A surface O atom (bonded to H and Si, and to La of the adsorbate; 0.2 Å below the adsorbate-free surface's top heavy atom) beside the adsorbed product of the step O-La(C5H5)2* + O3 → O-La(C5H5)(C5H5O3)* (earlier: LaCp3 binds at O-H and loses Cp as CpH) on (101) face of alpha-cristobalite SiO$_{2}$ carrying 4.9 hydroxyls per square nanometre as single silanols (adsorbed at a surface density of 0.61 × 10¹⁴ per cm²) was studied in r²SCAN+rVV10 (remark: the product may have lower forms), where its bond distance R(O–H) equals 1.02 Å, its bond distance R(O–Si) equals 1.64 Å and its O–La(ads) bond length equals 2.64 Å.
A surface O atom (bonded to H and Zn, and to Ga of the adsorbate; donating an H bond to O; 0.6 Å above the adsorbate-free surface's top heavy atom; one of 2 alike) beside reacted GaEt3 (split into C4H10Ga (on O) and C2H5 (on Zn)) on hydroxylated wurtzite ZnO(0001), with 5.6 bridging OH per nm² (coverage 0.92 per nm²) was studied in r²SCAN+rVV10 (remark: the slab has an unscreened polarization field; other products may be lower), where its bond distance R(O–H) equals 0.97 Å, its bond distance R(O–Zn) equals 1.96 Å, its O–Ga(ads) bond length equals 1.93 Å and its donated H-bond length (H···O) equals 2.16 Å.